Calculations on H1 Mg2 N1 (R3̄m) with LDA yield a heat of formation of -0.76 eV/atom.

Calculations on Ca2PdAu (Fm-3m) with GGA-PBEsol yield a heat of formation of -0.69 eV/atom.

With r²SCAN, we obtain for Co2 Pd1 Si2 (P4/mbm) a heat of formation of -0.42 eV/atom.

Calculations on PdAl2 (Fm-3m) with r²SCAN yield a heat of formation of -0.64 eV/atom.

Calculations on In1 S2 Sc1 (R3̄m) with PET-MAD-S 1.6+D3(BJ) (machine-learned potential) yield a heat of formation of -1.59 eV/atom.

With GGA-PBEsol, we obtain for Al2 B4 P1 Sb5 (P3m1) a heat of formation of 0.24 eV/atom.

Calculations on Ba1 Ge6 Ir2 Sr1 (Amm2) with optB88-vdW (remark: doubtful: it includes the strain energy of another functional's geometry) yield a heat of formation of -0.49 eV/atom.

Calculations on ordered Cs₀.₅Rb₁.₅Se (P4̄m2) with LDA (remark: doubtful: it includes the strain energy of another functional's geometry) yield a heat of formation of -1.09 eV/atom.

Calculations on MgCdZn2Te4 (P-42m) with GGA-PBEsol yield a heat of formation of -0.49 eV/atom.

Calculations on C1 Cu2 V2 (R3̄m) with HSE yield a heat of formation of -0.20 eV/atom.

Calculations on Mo2 Nb3 Ni3 Ru3 W1 (P1̄) with HSE yield a heat of formation of -0.08 eV/atom.

Calculations on Pt1 Si2 Zr2 (Immm) with SevenNet-0 (machine-learned potential) yield a heat of formation of -1.03 eV/atom.

With OFR2, we obtain for ordered InBr₀.₆I₀.₄ (C2/m) (remark: doubtful: it includes the strain energy of another functional's geometry) a heat of formation of -0.69 eV/atom.

Calculations on ordered Zr₀.₅Hf₀.₅N (R3̄m) with r²SCAN yield a heat of formation of -1.92 eV/atom.

With r2SCAN+rVV10+SOC, we obtain for F1 Hf1 N1 (R3̄m) a heat of formation of -2.85 eV/atom.

Calculations on Al3 N1 P1 Sb1 (P3m1) with PET-MAD-S 1.6 (machine-learned potential) yield a heat of formation of -0.37 eV/atom.

Calculations on Ca1 Mg1 Sb1 (I4/mmm) with LAK (remark: doubtful: it includes the strain energy of another functional's geometry) yield a heat of formation of -0.70 eV/atom.

Calculations on Ag1 Bi2 Cu1 S2 Te2 (C2) with HSE yield a heat of formation of -0.15 eV/atom.

Calculations on Ag2CuVTe4 (P-42m) with PET-MAD-S 1.6 (machine-learned potential) yield a heat of formation of -0.23 eV/atom.

Calculations on SrCaSi4 (P-3m1) with HSE (remark: doubtful: it includes the strain energy of another functional's geometry) yield a heat of formation of -0.36 eV/atom.

With SevenNet-l3i5 (machine-learned potential), we obtain for Mg3 Ti2 (R3̄m) a heat of formation of 0.05 eV/atom.

Calculations on NaLiTlSb (R3m) with GGA-PBEsol (remark: doubtful: it relaxed to a cell whose proportions differ from the given one's by over 8%) yield a heat of formation of -0.29 eV/atom.

With SevenNet-l3i5 (machine-learned potential), we obtain for Al1 Au1 Ta2 (I4/mmm) a heat of formation of -0.23 eV/atom.

With HSE, we obtain for V3 Zn1 (Cmmm) a heat of formation of -0.05 eV/atom.

Calculations on As2 Ba1 Cd1 Cu1 (I4̄m2) with r2SCAN+SOC yield a heat of formation of -0.61 eV/atom.

Calculations on As1 B5 N2 P2 (Cm) with r²SCAN yield a heat of formation of -0.28 eV/atom.

With LDA, we obtain for Al1 In2 N5 Sc2 (R3m) (remark: doubtful: it includes the strain energy of another functional's geometry) a heat of formation of -1.19 eV/atom.

With r²SCAN, we obtain for Mg1 Rh2 Ta1 (P4/mmm) a heat of formation of -0.59 eV/atom.

With LDA, we obtain for Na2AsPS4 (P1) a heat of formation of -0.69 eV/atom.

Calculations on tetragonal perovskite strontium stannate with LAK (remark: doubtful: it includes the strain energy of another functional's geometry) yield a heat of formation of -2.55 eV/atom.

With HSE, we obtain for C2 Lu4 Sb1 Sn1 (P6̄m2) a heat of formation of -0.75 eV/atom.

Calculations on ordered Fr₂Se₀.₅S₂.₅ (Cm) with GGA-PBEsol yield a heat of formation of -0.80 eV/atom.